Calculated properties

crystal; space group; system; method; remark; formation energy [eV]
orthorhombic LiN4NbSc2; Fmm2; neutral Sc-on-Li antisite defect, relative to the pure elements, supercell of 32 atoms; r²SCAN; doubtful; -2.39
tetragonal titanium orthosilicate (TiSiO4); P-421m; neutral O self-interstitial, relative to the pure elements, supercell of 48 atoms; SCAN+rVV10; doubtful: it includes the strain energy of another functional's geometry; 2.32
In3Al3P2Sb4; P1; neutral P-on-Al antisite (site 1 of 3), 24-atom cell, from the pure elements; r²SCAN; -; 2.24
NaAlSi; P4/nmm; neutral Si-on-Al antisite, 24-atom cell, from the pure elements; r²SCAN; -; 0.84
WMo5C3; Cm; neutral C vacancy (next to 4 Mo and 2 W), 36-atom cell, from the pure elements; HSE06; doubtful: it includes the strain energy of another functional's geometry; 0.50
orthorhombic Ge2Si8VW4; Fmm2; neutral W monovacancy (next to 1 Ge and 9 Si), relative to the pure elements, supercell of 45 atoms; r²SCAN; -; 3.43
tetragonal CoFe7; I4/mmm; neutral Fe monovacancy (site 1 of 3), 32-atom supercell, Co-rich conditions; PBEsol; -; 2.07
trigonal Ga2In2SSe3; P3m1; neutral Se monovacancy (site 5 of 6), relative to the pure elements, supercell of 48 atoms; LDA; doubtful: it includes the strain energy of another functional's geometry; 3.15
trigonal Al4Ga3InSe8; P3m1; neutral Ga monovacancy (site 3 of 3), relative to the pure elements, supercell of 48 atoms; rVV10; -; 1.72
monoclinic Al3Ga4N5P2; Cm; neutral Al monovacancy (site 1 of 3), relative to the pure elements, supercell of 28 atoms; SOGGA; doubtful: it includes the strain energy of another functional's geometry; 3.45
tetragonal Cu4Ni5; I4/mmm; neutral Cu monovacancy, 27-atom supercell, Ni-rich conditions; PBEsol; -; 1.73
BaAg2GeS4; I222; neutral S vacancy, 32-atom cell, from the pure elements; MACE-MPA-0+D3(BJ) (machine-learned potential); -; 2.00
cubic AlCaF6; Fm-3m; neutral F monovacancy, relative to the pure elements, supercell of 32 atoms; r²SCAN; -; 0.08
monoclinic InN2Sc; C2/c; neutral N monovacancy (next to 4 In and 2 Sc), relative to the pure elements, supercell of 32 atoms; LDA; doubtful: it includes the strain energy of another functional's geometry; 2.59
monoclinic Ge3Mo5Si3Ti5; Cm; neutral Ti-on-Mo antisite defect (4-fold site), relative to the pure elements, supercell of 32 atoms; PBEsol; -; -0.91
In5P4As; C2/m; neutral O interstitial, 30-atom cell, from the pure elements; PBEsol; -; -2.04
tetragonal FeNb14Pt; P4/mmm; neutral Nb monovacancy (site 3 of 5), relative to the pure elements, supercell of 32 atoms; r2SCAN+rVV10; -; 1.91
monoclinic HfNiPt2Si4; Pm; neutral Pt monovacancy (10-fold site), relative to the pure elements, supercell of 32 atoms; r²SCAN; doubtful: the cell isn't fully relaxed; 1.04
Mg4In4Sn; I4/mmm; neutral Mg interstitial, 27-atom cell, from the pure elements; HSE06; doubtful: it includes the strain energy of another functional's geometry; 2.09
Zr2NiAl8; P4/mmm; neutral Zr-on-Al antisite (site 2 of 3), 44-atom cell, from the pure elements; optB88-vdW; doubtful: it includes the strain energy of another functional's geometry; 0.40
orthorhombic NiSi3V12; Pmmm; neutral Si monovacancy (site 2 of 2), relative to the pure elements, supercell of 32 atoms; PET-MAD-S 1.6 (machine-learned potential); -; 4.61
rhombohedral In2N7Sc2Y3; R3m; neutral H interstitial, relative to the pure elements, supercell of 42 atoms; TM; doubtful: it includes the strain energy of another functional's geometry; 1.04
NbPd5Al; P4/mmm; neutral Al interstitial, 28-atom cell, from the pure elements; SevenNet-0 (machine-learned potential); -; -2.10
tetragonal Cr2O8SrY; I-4m2; neutral Cr monovacancy (site 1 of 2), relative to the pure elements, supercell of 36 atoms; r²SCAN; doubtful: it includes the strain energy of another functional's geometry; 12.25